Computed values

1. rock-salt SrSe (Fm-3m), -1.2% uniaxial strain along [001]: PBEsol (remark: doubtful) CBM effective mass 0.37 mₑ
2. CdAl2O4 (I-4), at 4 GPa: PBE+D3(BJ) CBM effective mass 0.37 mₑ
3. GeSi2O6 (No. 21), at 4 GPa: PW91 CBM effective mass 0.56 mₑ
4. Zn3Cd4MgO8 (No. 6), -2.4% uniaxial strain along [001]: LDA CBM effective mass 0.09 mₑ